{"formula": "ruthenium dioxide (RuO₂)", "sg": "#136", "case": "(110) facet, slab thickness = 15.8 Å", "experiment": "RuO2 (tetragonal, P42/mnm): work function = 5.2 eV", "xc": "SCAN+rVV10", "work function [eV]": 5.55}
{"formula": "PdAuIn2", "sg": "Fm-3m", "case": "(110) surface, 9.4 Å film", "xc": "r²SCAN+rVV10", "work function [eV]": 4.50}
{"formula": "Al₇Cu₂Ca₃", "sg": "#12", "case": "(100) facet, slab thickness = 13.5 Å", "xc": "DFT-LDA", "work function [eV]": 3.68}
{"formula": "NiCoTaSi₃", "sg": "#160", "case": "(112̄0) facet, slab thickness = 3.9 Å", "xc": "r2SCAN meta-GGA", "work function [eV]": 4.51}
{"formula": "ZrSc₅P₆", "sg": "#12", "case": "(010) facet, slab thickness = 16.7 Å", "xc": "r2SCAN meta-GGA", "work function [eV]": 3.88}
{"formula": "L12 CrPt3", "sg": "Pm-3m", "case": "(311) surface, 5.8 Å film", "xc": "vdW-DF-cx", "work function [eV]": 4.98}
{"formula": "SrZnGa", "sg": "Imm2", "case": "(100) surface, 9.2 Å film", "xc": "GGA-PBEsol", "work function [eV]": 3.39}
{"formula": "WVTaSi₆", "sg": "#42", "case": "(010) facet, slab thickness = 15.8 Å", "xc": "GGA-PBEsol", "work function [eV]": 4.30}
{"formula": "GaAuMg₆", "case": "(100) film, ~7 Å slab cut parallel to {110} of the tetragonal parent structure, with Al occupying the outermost Mg sites", "xc": "HSE06 hybrid DFT", "work function [eV]": 4.31}
{"formula": "Ta₄ZrC₅", "sg": "#139", "case": "(001) facet, slab thickness = 11.2 Å", "experiment": "Ta0.8Zr0.2C (alloy): work function = 4.01 eV (polycrystal, 1800 K, effective work function for A = 120 A/cm2/K2, vacuum hot-pressed, thermionic emission)", "xc": "r²SCAN+SOC", "work function [eV]": 3.51}
{"formula": "Al₂CuAg₂", "sg": "#160", "case": "(112̄0) facet, slab thickness = 8.6 Å", "xc": "GGA-PBEsol", "work function [eV]": 4.21}
{"formula": "Pt₃Co₄", "sg": "#139", "case": "(101) facet, slab thickness = 7.9 Å", "xc": "GGA-PBEsol", "work function [eV]": 4.90}
{"formula": "Ir₂SrSi₂", "sg": "#129", "case": "(100) facet, slab thickness = 4.1 Å", "xc": "r2SCAN meta-GGA", "work function [eV]": 3.52}
{"formula": "AuNi₂PtSc₄", "sg": "#166", "case": "(112̄0) facet, slab thickness = 9.1 Å", "xc": "r²SCAN+rVV10", "work function [eV]": 3.57}
{"formula": "SnCa₂Ba", "sg": "#63", "case": "(001) facet, slab thickness = 9.0 Å", "xc": "HSE03+SOC", "work function [eV]": 2.44}
{"formula": "Mg3Zr4", "sg": "P63/m", "case": "(0001) surface, 9.9 Å film", "xc": "GGA-PBEsol", "work function [eV]": 4.06}
{"formula": "Pt₂SSe₃", "case": "platinum-site indium (next to 6 Se) in a sheet, 1-in-12 replacement", "xc": "r²SCAN+rVV10", "remark": "doubtful", "work function [eV]": 6.15}
{"formula": "VTiO₄", "sg": "#51", "case": "(100) facet, slab thickness = 3.8 Å", "xc": "r2SCAN meta-GGA", "work function [eV]": 4.96}
{"formula": "ScPtAgIn", "sg": "F-43m", "case": "(110) surface, 4.7 Å film", "xc": "GGA-PBEsol", "work function [eV]": 4.13}
{"formula": "NiPd₂", "case": "(001) film, approximately 12 Å thick, {110} in cubic notation, with rhodium replacing the outermost palladium", "xc": "r2SCAN meta-GGA", "work function [eV]": 4.29}
{"formula": "Ni₈Co₃", "sg": "#12", "case": "(100) facet, slab thickness = 11.3 Å", "xc": "r2SCAN meta-GGA", "work function [eV]": 4.64}
{"formula": "NiMoP", "sg": "#62", "case": "(110) facet, slab thickness = 9.2 Å", "xc": "HSE06 hybrid DFT", "work function [eV]": 4.49}
{"formula": "PtLa₃Te₂", "sg": "#139", "case": "(100) facet, slab thickness = 8.9 Å", "xc": "TM", "work function [eV]": 3.05}
{"formula": "Mo₃TaTi₂", "case": "(110) film, thickness t ≈ 9 Å", "xc": "HSE06 hybrid DFT", "work function [eV]": 4.68}